DFT results

According to TASK on r2SCAN geometries, AlAs (space group F-43m) doped with Ge to 1.4×10²¹ cm⁻³ (6.25% substitution of Al) (without spin-orbit coupling, periodic arrangement of neutral dopant atoms, undoped bulk r2SCAN cell dimensions) (remark: not checked against measurements) has a calculated average energy above Ev of the dopant-induced gap band in the majority-spin channel of 1.98 eV, a calculated energy of the in-gap impurity band bottom in the majority-spin channel with respect to the valence band edge of 1.74 eV, a calculated in-gap IB maximum, E_max − Ev (majority spin) of 2.08 eV, a filling fraction of the dopant-induced majority-spin band in the gap of 98 %, a weight of the majority-spin in-gap impurity states on the Ge site of 31 % and a percentage of the dopant-induced majority-spin band in the gap residing on the atoms next to germanium of 47 %.